Calculated properties

Within r²SCAN, neutral $\mathrm{V_{F}}$ in orthorhombic iron oxyfluoride in Pmn2$_{1}$ (periodic cell with 24 atoms) is found to have a calculated widest gap near the Fermi level of 1.124 eV and a calculated gap between filled and empty levels of 0.020 eV.
Within LAK, a 2D form of rhombohedral BiSnSbTe$_{4}$ in R3m (2 layers thick) (remark: doubtful) is found to have an ionization potential of 4.7 eV.
Within PBE, tetragonal SnTiSr$_{2}$O$_{6}$ in I4/m (remark: doubtful: it includes the strain energy of another functional's geometry) is found to have an energy of mixing from SrTiO3 and SrSnO3 in the I4/mcm structure of 2.844 meV/atom.
The (11-20) surface of AlBN2 in P3m1 (7.1 Å film) was studied in PBEsol, where its ionization potential equals 5.0 eV.
Within PET-MAD-S 1.6 (machine-learned potential), $\mathrm{Si_{Al}}$ (next to 6 Ni) in trigonal Al$_{6}$CuNi$_{2}$Pt in P3m1 (substituted fraction x = 1/18) is found to have a substitution energy of 0.5 eV.
the orthorhombic SnGe$_{3}$ (100) surface in Pmn2$_{1}$ (H-passivated thin film, t = 8.4 Å) was studied in PBE, where its distance between the film's outermost nuclei other than H equals 6.360 Å and its shortest distance between two atoms other than H equals 2.468 Å.
Within PET-OMAD-S+D3(BJ) (machine-learned potential), a sheet of beta-GaSe in P63/mmc (2 layers) is found to have a cleavage energy of 0.5 J/m².
the tetragonal Ti$_{2}$CN (110) surface in P4/mmm (film thickness 12.9 Å) was studied in r²SCAN, where its work function equals 3.5 eV.
the rhombohedral Sn$_{2}$Pb$_{3}$SSe$_{4}$ (11$\bar{2}$0) surface in R3m (film thickness 6.4 Å) was studied in MACE-MPA-0 (machine-learned potential), where its surface energy equals 0.3 J/m².
A neutral H interstitial in Si5C2Ge3 in R3m (30-atom cell) was studied in rev-vdW-DF2, where its density of states within about 0.4 eV of the Fermi level equals 0.141 states/eV per atom.
Within mBJ, ordered In0.5Ga0.25Al0.25O in P-3m1 is found to have a calculated gap between filled and empty levels of 0.095 eV.
Neutral $\mathrm{V_{Si}}$ (site 2 of 4) in triclinic NiCoSi$_{4}$ in P$\bar{1}$ (periodic cell with 36 atoms) was studied in r²SCAN, where its density of states within about 0.4 eV of the Fermi level equals 0.247 states/eV per atom.
Within PBEsol, the orthorhombic Ni$_{2}$GeSi (010) surface in Pmc2$_{1}$ (film thickness 5.6 Å) is found to have a density of states within about 0.2 eV of the Fermi level of 0.618 states/eV per atom.
the tetragonal CaCO (100) surface in I4mm (film thickness 9.0 Å) was studied in PBEsol, where its mean distance to the nearest neighbour equals 1.645 Å, its distance between the film's outermost nuclei equals 7.543 Å and its shortest distance between two atoms equals 1.231 Å.
Within LDA, $\mathrm{Ge_{Si}}$ (site 3 of 3) in trigonal PbSiC$_{2}$ in P3m1 (substituted fraction x = 1/12) (remark: doubtful: it includes the strain energy of another functional's geometry) is found to have a substitution energy of 0.9 eV.
$\mathrm{Al_{Co}}$ (site 4 of 4) in tetragonal Co$_{9}$TaTi$_{2}$ in P4/mmm (Al doping level: 11.1%) was studied in PBEsol, where its density of states within about 0.4 eV of the Fermi level equals 0.977 states/eV per atom.
$\mathrm{Te_{P}}$ in cubic FeNbP in F$\bar{4}$3m (Te doping level: 12.5%) was studied in r²SCAN, where its calculated widest gap near the Fermi level equals 0.624 eV and its calculated gap between filled and empty levels equals 0.000 eV.
monoclinic GaAl$_{5}$P$_{2}$As$_{4}$ in Cm was studied in PET-OMat-S (machine-learned potential), where its bulk modulus equals 70 GPa.
Within LDA, α-cristobalite-like carbon dioxide is found to have a calculated smallest direct gap of 6.614 eV.
the rhombohedral Ga$_{2}$Li$_{3}$ (0001) surface in R$\bar{3}$m (film thickness 4.6 Å) was studied in PBEsol, where its surface energy equals 0.8 J/m².
Within PBE, neutral $\mathrm{V_{Zr}}$ in tetragonal ZrHf$_{3}$O$_{8}$ in P$\bar{4}$2m (48-atom host supercell, chemical potentials taken from the elemental phases) is found to have a formation energy of 13.2 eV.
Within HSE06, $\mathrm{B_{C}}$ in a sheet of carbon (with 3.12% boron and +2% equibiaxial strain in the sheet plane) (remark: doubtful) is found to have a net spin moment of the cell of 0.500 μB and a largest spin moment on one atom of 0.033 μB.
Within HSE06, rhombohedral germanium monosulfide in R3m (ε$_{biaxial}$ = -3%, strain plane (0001)) is found to have a calculated gap between filled and empty levels of 0.073 eV.
Within PBE0@PBE, the monoclinic Hf$_{2}$N$_{2}$O (001) surface in C2/c (film thickness 7.2 Å) is found to have a calculated smallest direct gap of 5.000 eV.